Calculated properties

a (100)-oriented NiCu2 surface [Immm, orthorhombic] (5.0 Å film) was studied in r2SCAN meta-GGA, where its vacuum work function equals 4.51 eV.